DFT results

- oxygen monovacancy in the near-interface region of nitrogen-incorporated SiO₂ on the 4H-SiC polar faces, nitrided SiO₂/4H-SiC(0001) interface 1 (Si face), 4.6 Å into the a-SiO₂, site coordinated by 2 Si: HISS (remark: one site in one model; the same calculation in HSE06 missed its lab check) thermodynamic transition level ε(+2/0) relative to the 4H-SiC valence band maximum 0.31 eV